DFT results

crystal & symmetry & system & functional & remark & result \\
\hline
cleavage of one I atom from adsorbed CH$_3$I to form CH$_3$* and I* on the Sc/Si termination of ScSi(010) (axes chosen so that c < a < b) & - & - & RPBE//rev-vdW-DF2 & not checked against measurements & energy change of the surface reaction, each species adsorbed on its own -2.29 eV \\
SiH$_3$Cl* scission to SiH$_3$* + Cl* on Si-terminated NiSi$_2$ (111) precovered by 9.5 Cl nm⁻² & - & 1.15 nm² cell & rev-vdW-DF2 & not checked against measurements; the surface itself rearranges; the layer rearranges into a higher form than its reference, and a lower one may exist & energy change of the surface reaction, each species adsorbed on its own 1.19 eV \\
ZrO$_2$($\bar{1}$11) (monoclinic, hydroxylated, bridging OH at 4.5 nm⁻²) & - & Cl atom (bonded to Si, and to Zr of the surface; one of 2 alike) of intact adsorbed SiHCl3, coverage 0.75 per nm² & r2SCAN+rVV10 & at best metastable, as a reacted form is lower; a bond of the surface opens & r(Cl-Si) 2.37 Å; adsorbate–surface Cl–Zr bond length 2.65 Å; height z (z = 0 at the top heavy atom of the adsorbate-free surface) 1.4 Å \\
α-Ga$_2$O$_3$ & R$\bar{3}$c & Pd interstitial defect (Pd$_\text{i}$) & r2SCAN with HSE06 band edges & a lower state may be missing; less sure for a partly filled d or f shell; an unsure finite-size correction; the host's gap may be too narrow & (+3/+4) CTL above the VBM 1.81 eV; (+3/+4) CTL below the CBM 2.83 eV; (+2/+3) CTL above the VBM 2.08 eV; (+2/+3) CTL below the CBM 2.56 eV \\
hydroxylated bixbyite Y$_2$O$_3$(111) surface with 3.1 bridging OH groups per nm² & - & surface Y atom (bonded to 5 O; 1.6 Å below the adsorbate-free surface's top heavy atom; one of 2 alike) beside the adsorbed product of the step O-H* + AlMe3 → O-AlMe2* + CH4, coverage 0.52 per nm² & r2SCAN ΔSCF on r2SCAN+rVV10 geometries & its lab check passed, but had no case like this; the product may have lower forms; less sure for a transition metal in a compound & Y 3d5/2 BE shift from the substrate signal 0.23 eV; initial-state contribution to the substrate-referenced yttrium 3d5/2 binding-energy shift 0.24 eV; ΔBE_final(Y 3d5/2) vs. substrate peak -0.01 eV \\
amorphous GaZnO_x (Ga/Zn = 2/1) & - & Ga atom (bonded to 4 O; to 5 O without the defect; 2.72 Å from the defect) at interstitial H (charge -1; as a hydroxyl; nearest metals Ga at 2.3 Å, Zn at 2.5 Å, Ga at 2.7 Å, Zn at 2.8 Å and Ga at 2.9 Å) & r²SCAN & such values missed their lab check; a learned potential made the glass; metals trap two of the electrons & ⁷¹Ga NMR quadrupolar coupling parameter C_Q -13.9 MHz; quadrupolar asymmetry parameter η$_Q$ 0.72 \\
ZnO in the NaCl (B1) structure containing 4.17% sodium and 4.17% indium on the metal sites & - & stress-free, one quasi-random Zn44Na2In2O48 cell & PBEsol & the same calculation in r2SCAN+rVV10 missed its lab check & relative energy with respect to the wurtzite phase 178.0 meV per formula unit \\
outward diffusion of P at the Si-terminated IrSi(011) surface & - & axes b < a < c, 1.3 P atoms/nm², from its most stable site 2.15 to 4.3 Å deep to that up to 2.15 Å deep & BEEF-vdW on rescaled rev-vdW-DF2 geometries & not checked against measurements; a whole plane shifted sideways, so it may depend on the slab's size; the saddle leads to a state with a displaced host atom & effective barrier for the overall process, ZPE not included 0.85 eV \\
GaN & - & O–Mn defect pair (O$_\text{N}$–Mn$_\text{Ga}$), charge +1, spin 2, about Cs symmetry, nucleus: Ga with 4 N at 1.93 to 1.95 Å, 3.23 Å from the atom with the most spin, mean of 2 alike & HSE06 & - & ⁶⁹Ga quadrupolar coupling constant C$_Q$ -3.79 MHz; electric field gradient asymmetry parameter 0.36; site spin magnetisation (Voronoi-cell integration) 0.012 electrons; l = 0 projected spin population in the atom's PAW sphere 0.003 electrons; net p-electron spin within the atom's projector augmented-wave sphere 0.006 electrons; d-orbital spin population in the atom's PAW sphere 0.003 electrons \\
the reaction SiH3N(CH3)2* → SiH2N(CH3)2* + H* on Co/Si-terminated CoSi(100) precovered with 4.3 PF3 per nm² & - & 1.17 nm² cell & harmonic transition-state theory on r2SCAN+rVV10//rev-vdW-DF2 & the same calculation in rev-vdW-DF2 missed its lab check on clean surfaces' barriers; an adsorbed state may be short-lived; the slab's lower magnetic state isn't used; may be too fast, as any rise to the separated fragments isn't counted & log10 of the forward rate constant in s⁻¹ at 200 °C 11.4; log10 of the forward rate constant in s⁻¹ at 300 °C 11.5; log10 of the forward rate constant in s⁻¹ at 400 °C 11.6 \\
Al(CH$_3$)$_2$Cl* → Al(CH$_3$)$_2$* + Cl* on Al$_3$Ti(110), Al-terminated, 3.6 N(CH$_3$)$_2$ nm⁻² precoverage & - & 1.4 nm² cell & rev-vdW-DF2 & this method missed its lab check on clean surfaces' barriers; an adsorbed state may be short-lived; the layer rearranges into a higher form than its reference, and a lower one may exist & E$_{TS}$ − E$_{IS}$, with the adsorbed reactant as initial state 0.37 eV \\
dissociation of gaseous Cr(CO)$_5$(NH$_3$) into Cr(CO)$_4$(NH$_3$) and CO & - & - & PBE0-D3(BJ)//ωB97X-D3(BJ) & not checked against measurements & ΔE$_{diss}$(0 K) 1.64 eV \\
amorphous InGaO_x (In/Ga = 1/1) & - & O atom (bonded to 1 In and 2 Ga at 1.84 to 2.15 Å), defect-free, quenched sample 5 & r²SCAN & such values missed their lab check; a learned potential made the glass & oxygen-17 quadrupolar coupling C_Q 5.23 MHz; quadrupolar asymmetry parameter η$_Q$ 0.30 \\
RhSi & Pnma & one He atom captured by the Si monovacancy, He next to 4 Rh & r2SCAN+rVV10 on rescaled r2SCAN geometries & not checked against measurements & ZPE-uncorrected E$_{bind}$(He_i–vacancy) with attraction taken as positive 2.49 eV; He–vacancy binding energy (relative to interstitial He, positive for attraction, with r2SCAN ZPE correction) 2.55 eV \\
2-atom Zn cluster on the clean TiSi$_2$ (C54) (001) surface & - & lowest form found, including any reaction with the surface & r2SCAN+rVV10 & it reacts with the surface, and a lower structure may well be missing; the thin slab distorts; the surface is metastable, as it has a lower form & shortest Zn-Zn bond length in the cluster 2.56 Å; d$_{min}$(Si_surf) 2.38 Å; net atomic charge summed over the cluster, Bader method -0.20 e; Hirshfeld net spin population N↑ − N↓ of the cluster 0.0 μ_B; energy to detach the cluster from the support with its shape held frozen (positive if bound) 3.18 eV \\
fully OH-passivated Si(111) (one group on each first-layer atom) & - & those unreacted O-H bonds that were held in place (4 per cell) around the step O-H* + MoO2Cl2 → O-MoO2Cl* + HCl, 1.2 nm² cell & finite-field PBEsol & not checked against measurements; an idealized termination; the product may have lower forms; each bond is taken as a local mode & summed IR stretch intensity (after the step, E ⊥ surface) 30 km/mol \\
the reaction Ir(hfac)(CO)2* → Ir(CF3C(O)CC(CF3)O)(CO)2* + H* on Ir(211) precovered with 7.7 O per nm² & - & 1.82 nm² cell, hfac: hexafluoroacetylacetonate & r2SCAN+rVV10//rev-vdW-DF2 & the same calculation in rev-vdW-DF2 missed its lab check on clean surfaces' barriers; the barrier may be far too high, as the path may not begin at the reactant's lowest pose & E$_{TS}$ − E$_{IS}$, with the adsorbed reactant as initial state 2.48 eV; transition-state energy relative to the gas-phase reactant 0.48 eV \\
scission of the Si-O bond of Si(CH$_2$Cl)(CH$_3$)$_2$-OSiH$_3$ by acid hydrolysis with H$_3$O⁺ in aqueous medium, with Si(CH$_2$Cl)(CH$_3$)$_2$-OSiH$_3$ a cluster model of a silylated oxide or low-k film & - & 3 further explicit waters, etchant at 1 mol/L, direct path with no adduct & r2SCAN-D4/SMD//B3LYP-D4 & this method missed its lab check; probably too high, as the hydronium must stay beside the bond & Δ‡G at 25 °C (greatest increase from the reactants or any preceding local minimum) 102.7 kJ mol⁻¹; per-bond log10 TST rate (rate in s⁻¹) for 1 M etchant at T = 25 °C -5.2 \\
alpha-Al$_2$O$_3$ & R$\bar{3}$c & Tc replacing Al (Tc$_\text{Al}$), charge +1, spin 3/2, about C3 symmetry, nucleus: O with 3 Al at 1.86 to 2.01 Å and 1 Tc at 1.96 Å, 1.96 Å from the atom with the most spin, mean of 3 alike & HSE06 & the sign means little, as η is near 1 & eQV_zz/h at the ¹⁷O nucleus 2.69 MHz; electric field gradient asymmetry parameter 0.93 \\
Ta4N3 & I4/mmm & interstitial Ir, vacancy-ordered rock-salt structure & PBEsol on r2SCAN geometries & not checked against measurements & E$_{sol}$(Ir) vs. bulk Ir 5.27 eV \\
formation of [TiO(C$_2$H$_5$NO$_2$)$_2$(H$_2$O)$_3$]²⁺ from [TiO(C$_2$H$_5$NO$_2$)(H$_2$O)$_4$]²⁺ and C$_2$H$_5$NO$_2$ in aqueous solution with release of H$_2$O & - & ligand, in any protonation state: glycinate & ωB97M-V/SMD//B3LYP-D4 with no outer waters & not checked against measurements, and ωB97M-V/SMD's mean absolute error on binding constants is 9.3 log units & common logarithm of the reaction equilibrium constant at 25 °C 7.5; standard Gibbs free energy change for the reaction at 25 °C -42.8 kJ mol⁻¹ \\
Mg on Ga's site with added H near the interface of Al2O3 on GaN(0001) & - & 3.5 Å into the GaN from interface 1, the Ga face, (0001), of GaN against Al2O3 & r²SCAN & one site in one model; its depth differs with its charge; not checked against measurements & passivation energy referenced to molecular H$_2$ (negative = exothermic, E$_F$ at mid-gap of GaN) -0.35 eV \\
second transition structure along the aqueous reaction pathway for F⁻-mediated Ge–Si scission in SiGe modeled as a GeH$_2$(SiH$_3$)-SiH$_3$ cluster & - & 1 further explicit water, etchant at 1 mol/L, direct path with no adduct; at this point: H transfer & ωB97M-V/SMD//B3LYP-D4 & - & IAO partial charge of the central Ge 0.69 e; partial charge on the leaving silicon from intrinsic atomic orbital analysis -0.02 e \\
(V_S + N) near the interface of monolayer MoS$_2$ with an overlying amorphous HfO$_2$ film & - & 1.5 Å into the monolayer MoS2 from interface 1 & TASK & one site in one model; the same calculation in HSE06 missed its lab check & E(+1/0) − E$_v$, 1L-MoS$_2$ 0.30 eV; E(0/-1) − E$_v$, 1L-MoS$_2$ 0.78 eV \\
PF$_3$ on the Al/Rh-terminated (110) surface of RhAl at an initial P coverage of 7.9 atoms nm⁻² & - & 1.01 nm² cell & rev-vdW-DF2 & this method missed its lab check on clean surfaces; the layer has a lower arrangement that the search missed; the search may have missed a lower arrangement of the layer & adsorption energy E$_{ads}$ (negative = bound) -0.40 eV \\
anatase TiO$_2$(101), bare & - & reaction Zr(NMe2)4 → Zr(NMe2)3* + NMe2* (dissociative adsorption), 1.16 nm² cell & r2SCAN+rVV10 & this method missed its lab check on barriers; a higher saddle may lie on the way; crowded by its periodic images; the saddle covers only a later part of the step & E(TS) − E(adsorbed reactants) 0.74 eV; energy of the transition state with respect to the infinitely separated reactants -3.06 eV; overall ΔE‡ (greatest rise from any state to any that follows it) 0.74 eV \\
aluminum-doped Si$_3$Ge (P-4m2) containing 1.9×10²⁰ cm⁻³ of substitutional Al_Si (0.521% of that sublattice) & - & ordered alloy, periodic array of neutral dopants, site beside 2 Si and 2 Ge, at the undoped r2SCAN lattice, site symmetry mm2, no spin-orbit coupling & LAK on r2SCAN geometries & not checked against measurements; another form is close in energy, and other methods may prefer it & dopant-induced VB edge shift (host-core reference) 0.049 eV; retained spectral weight at the valence band maximum (VBM) 91 %; aluminum character of the valence band edge 1.3 %; ΔE$_C$ on doping (host-core aligned) 0.013 eV; retained spectral weight at the conduction band minimum (CBM) 99 %; CBM weight on Al 0.2 % \\
vitreous HfO$_2$ & - & one triplet O2 molecule, at one cell's bottleneck, in a ring of 4 Hf and 4 O atoms, centred 1.77 Å from the nearest atom of the undisturbed glass, closest contact O to O 2.09 Å & r2SCAN+rVV10 & a learned potential made the glass; the search can miss sites where the gas takes an electron or reacts; for the intact gas, which may also react with the glass; the gas is partly an ion, which semilocal DFT favours; some of the gas's spin passes to the glass; a lower path may be missing & site-to-site jump distance across the barrier 3.3 Å; largest net host-atom displacement for the hop across the barrier 1.2 Å \\
Ge–H bond of the SiGe model cluster GeH$_2$(SiH$_3$)–H oxidized by aqueous CH3C(O)OOH in the presence of HF & - & 3 further explicit waters, etchant at 1 mol/L, its parts already together, one-step oxidation & ωB97M-V/SMD//B3LYP-D4 & this method missed its lab check & relative electronic energy of the pre-reactive complex (separated reactants set to zero) -21.4 kJ mol⁻¹; ΔE$_{el}$(separated reactants → product complex) -409.9 kJ mol⁻¹ \\
amorphous oxide with a metal composition of In:Ga:Zn = 10:1:1 & - & O atom (bonded to 2 In and 1 Ga; 2.66 Å from the defect) at an O vacancy (charge +2; the missing O was bonded to 2 In and 1 Ga; nearest metals Ga at 2.1 Å, In at 2.4 Å, In at 2.4 Å, Zn at 2.9 Å and In at 3.5 Å) & r²SCAN & such values missed their lab check; a learned potential made the glass & oxygen-17 quadrupolar coupling C_Q 4.69 MHz; quadrupolar asymmetry parameter η$_Q$ 0.75 \\
extra Sc atom in amorphous fluorosilicate glass (SiOF) with 7% F & - & charge +1, Fermi level at mid-gap, mean over cells' lowest sites & r²SCAN & not checked against measurements; the glass is a bond-switching model & solution energy with bulk scandium as the reference state -0.81 eV; solution energy referenced to the isolated Sc atom -4.82 eV \\
Al(C$_2$H$_5$)I$_2$* → Al(C$_2$H$_5$)I* + I*, Al/Cu-terminated θ-CuAl$_2$(101) & - & - & optB88-vdW//rev-vdW-DF2 & this method puts whole depositions too far uphill & energy change of the surface reaction, each species adsorbed on its own -0.05 eV \\